Calculated properties

Ca5Pd4Ag [P4/mmm]; DFT-r2SCAN; ρλ product along the least favorable axis: 25.2 ×10⁻¹⁶ Ω m²
tetragonal La2Hf2O5Se2 [I4/mmm]; DFT-r2SCAN; elastic shear modulus: 54.3 GPa; elastic modulus (E): 140 GPa; Poisson's ratio: 0.29; ρ: 7.09 g/cm³; incompressibility K: 110 GPa; universal anisotropy: 0.84
Na2TeO3 [P21/c]; DFT-r2SCAN; single-crystal elastic constant C46: 0.5 GPa
tetragonal WFeNiIr [I-4m2]; DFT-r2SCAN; Ir 5d electron count per atom (filled states): 7.9; band center ε_5d − E_F of occupied Ir states: -3.96 eV